Calculated properties

Li2Ag4SnGe in P4/mmm, 1 + 1 superlattice by PBEsol => formation energy -0.22 eV/atom
Cd₄Zn₂Se₃S₃ in Pm, 1 + 1 superlattice by rSCAN (remark: doubtful: it includes the strain energy of another functional's geometry) => formation energy -0.78 eV/atom